## monoclinic Na₂TiO₃(001) in C2/c, 7.5 Å thick
HSE results
calculated minimum direct band gap: 4.877 eV

## tetragonal Mg₂AgAlSe₄(100) in I4̄2m, 14.9 Å thick
HSEsol results
calculated minimum direct band gap: 2.078 eV

## trigonal bismuth fluoride(0001) in P3̄c1, 10.7 Å thick
HSE results
calculated minimum direct band gap: 6.252 eV

## tetragonal BaSr₂Sc₂O₆(101) in I4/mmm, 8.0 Å thick
HSEsol results
calculated minimum direct band gap: 4.236 eV

## cubic barium hexaboride(311) in Pm3̄m, 3.8 Å thick
HSE results
calculated minimum direct band gap: 0.502 eV

## hexagonal Y₂LuScO₆(112̄0) in P6̄m2, 3.6 Å thick
HSE results
calculated minimum direct band gap: 4.606 eV

## monoclinic MgBiS₂Br(100) in C2/m, 6.3 Å thick
HSE results
calculated minimum direct band gap: 2.117 eV

## monoclinic MgSe₂(010) in C2/m, 8.9 Å thick
MS0 results
calculated minimum direct band gap: 1.166 eV

## tetragonal Cs₂SCl₄Br₂ in I4/mmm
r2SCAN+D3(BJ)+SOC results
calculated minimum direct band gap: 2.225 eV

## tetragonal MgAg₂TiSe₄(100) in I4̄, 14.8 Å thick
mTASK results
calculated minimum direct band gap: 1.336 eV

## tetragonal ordered Cd₀.₄Zn₀.₆Se(100) in I4̄m2, 4.1 Å thick
r²SCAN results
calculated minimum direct band gap: 2.381 eV

## monoclinic zirconium germanate(010) in P2₁/c, 7.0 Å thick
HSE results
calculated minimum direct band gap: 4.503 eV

## triclinic PdSe₆I₂ in P1̄, 2D sheet, number of layers: 3
HSE06+D3 results
calculated minimum direct band gap: 1.802 eV

## Cd5SSe4 in I-4m2, (100) surface, 8.5 Å film
HSE results
calculated minimum direct band gap: 2.255 eV

## monoclinic AgZnInTe₃(010) in Cm, 6.7 Å thick
HSE results
calculated minimum direct band gap: 1.828 eV

## rhombohedral In₅N₂PAs₂(112̄0) in R3m, 7.9 Å thick
LDA results
calculated minimum direct band gap: 0.541 eV